Ta6Co7 mu phase, (10-11) surface plane, 12.3 Å thick layer by N12 (remark: doubtful: it includes the strain energy of another functional's geometry) → specific surface energy 3.29 J/m²
tetragonal Ba2S (P4/nmm, No. 129), neutral sulfur self-interstitial, in the barium-rich limit, using a cell of 24 atoms by PBEsol → ΔEf 0.08 eV